Crystal; System; Method; Remark; Energy as two hydroxyls less that as the whole molecule [eV]
one extra H2O molecule (intact or dissociated into two OH groups) in a-InGaZnO4 (cooling rate 3 K/ps); averaged over sites lining the voids; DD-PBE0; "a learned potential made the glass; not checked against measurements, and a related check on crystals missed"; -0.49